{"compound": "Cd₂SeTe", "space_group": "P4/nmm", "method": "PET-MAD-S 1.6 (machine-learned potential)", "remark": "doubtful: it includes the strain energy of another functional's geometry", "formation energy [eV/atom]": -0.52}
{"compound": "In₈Ga₂AsPSb₈", "space_group": "C222", "method": "GAM", "remark": "doubtful: it includes the strain energy of another functional's geometry", "formation energy [eV/atom]": -0.04}
{"compound": "La₄BiSbS₄", "space_group": "P4/mmm", "method": "MACE-MPA-0 (machine-learned potential)", "formation energy [eV/atom]": -1.53}
{"compound": "C₁₀H₈N₃O₆V", "space_group": "C2", "method": "HSE06+D3(BJ)", "remark": "doubtful: it includes the strain energy of another functional's geometry", "formation energy [eV/atom]": -0.57}
{"compound": "Ti₂PBi", "space_group": "P6₃/mmc", "method": "DFT (LDA)", "formation energy [eV/atom]": -0.88}
{"compound": "AgGaSe₂", "space_group": "Ibam", "method": "DFT (LDA)", "remark": "doubtful: it includes the strain energy of another functional's geometry", "formation energy [eV/atom]": -0.29, "expt.": "AgGaSe2 (I-42d): formation enthalpy -239.4 kJ/mol, or -0.6203 eV/atom (298 K, EMF)"}
{"compound": "CoNi₇B₄", "space_group": "Amm2", "method": "DFT-r2SCAN", "remark": "doubtful: it includes the strain energy of another functional's geometry", "formation energy [eV/atom]": -0.27}
{"compound": "CoNi₂Ge", "space_group": "P4/mmm", "method": "SevenNet-l3i5 (machine-learned potential)", "formation energy [eV/atom]": -0.23}
{"compound": "Cd₃SSe₂", "space_group": "P3m1", "method": "DFT-HSE06", "remark": "doubtful: it includes the strain energy of another functional's geometry", "formation energy [eV/atom]": -0.74}
{"compound": "HfTiAsB", "space_group": "P6₃mc", "method": "DFT-PBEsol", "formation energy [eV/atom]": -0.80}
{"compound": "TaTiRu₂", "space_group": "P4/mmm", "method": "RPA@r2SCAN", "formation energy [eV/atom]": -0.58}
{"compound": "Sr₆ZnGa", "space_group": "Cmmm", "method": "DFT-PBEsol", "formation energy [eV/atom]": -0.13}
{"compound": "SnS", "space_group": "Pmn2₁", "method": "optB88-vdW", "formation energy [eV/atom]": -0.68, "expt.": "SnS (Pnma): formation enthalpy -100 kJ/mol (298 K)"}
{"compound": "Y₂Ni₂Al", "space_group": "Immm", "method": "MACE-MPA-0 (machine-learned potential)", "formation energy [eV/atom]": -0.55}
{"compound": "W3B4", "space_group": "Immm", "method": "DFT-PBEsol", "formation energy [eV/atom]": -0.31}
{"compound": "CaAgSe₂", "space_group": "P4/mmm", "method": "DFT-r2SCAN", "formation energy [eV/atom]": -1.12}